Calculated properties

Compound & Space group & System & Functional & Remark & Result \\
\hline
Ag2 As2 Rb4 S7 Se1 & P1, #1 & distant pair & r²SCAN+D3(BJ) & - & calculated widest gap in the density of states around E_F 1.750 eV; calculated ε(lowest unoccupied) − ε(highest occupied) 1.750 eV \\
WMoSSe3 & P-6m2 & neutral Se vacancy (site 3 of 3), 36-atom cell & r²SCAN+D3(BJ) & - & calculated widest gap in the density of states around E_F 0.420 eV; calculated ε(lowest unoccupied) − ε(highest occupied) 0.420 eV \\
inverse perovskite rubidium auride oxide & - & - & r²SCAN & - & calculated widest gap in the density of states around E_F 0.282 eV; calculated ε(lowest unoccupied) − ε(highest occupied) 0.282 eV \\
S1 Se2 & P2₁, #4 & substitutional antimony on the selenium site (site 2 of 2), 1 in every 24 substituted & GW (G0W0 from r²SCAN) & - & calculated widest gap in the density of states around E_F 1.212 eV; calculated ε(lowest unoccupied) − ε(highest occupied) 1.212 eV \\
Ag2 F1 H2 I1 O1 & P2₁, #4 & - & HISS & doubtful: this method may have relaxed the cell to another structure than the given one & calculated widest gap in the density of states around E_F 3.303 eV; calculated ε(lowest unoccupied) − ε(highest occupied) 3.303 eV \\
ZnGePAs & I212121 & S substituting for P, 1 in 8 & rev-vdW-DF2 & - & calculated widest gap in the density of states around E_F 0.432 eV; calculated ε(lowest unoccupied) − ε(highest occupied) 0.000 eV \\
As6 B1 Ga5 & Cm, #8 & neutral lithium interstitial defect, 72-atom simulation cell & HSE06 & - & calculated widest gap in the density of states around E_F 0.986 eV; calculated ε(lowest unoccupied) − ε(highest occupied) 0.000 eV \\
Cs1 Ga1 Se2 & C2/c, #15 & substitutional arsenic on the selenium site, 1 in every 16 substituted & HSE06 & - & calculated widest gap in the density of states around E_F 1.641 eV; calculated ε(lowest unoccupied) − ε(highest occupied) 1.606 eV; net μ_spin per cell 1 μB; highest spin moment of any atom 0.435 μB \\
Al2 In1 N6 Sc3 & Cm, #8 & neutral indium antisite on the aluminum site (5-fold site), 36-atom simulation cell & LDA & - & calculated widest gap in the density of states around E_F 1.315 eV; calculated ε(lowest unoccupied) − ε(highest occupied) 1.315 eV \\
Pt1 S1 Se1 & - & substitutional tellurium on the selenium site (site 2 of 3) in a sheet, 1 in every 9 substituted & GGA-PBEsol & - & calculated widest gap in the density of states around E_F 1.320 eV; calculated ε(lowest unoccupied) − ε(highest occupied) 1.320 eV \\
Hf1 Pt1 Se8 Sn2 & - & substitutional antimony on the tin site (site 2 of 2) in a sheet, 1 in every 6 substituted & HSE06 & - & calculated widest gap in the density of states around E_F 0.751 eV; calculated ε(lowest unoccupied) − ε(highest occupied) 0.000 eV \\
Cs2 I4 In1 Rb1 & P2/m, #10 & substitutional tellurium on the iodine site (next to 3 Cs, 1 In and 2 Rb), 1 in every 16 substituted & DSH & doubtful & calculated widest gap in the density of states around E_F 2.564 eV \\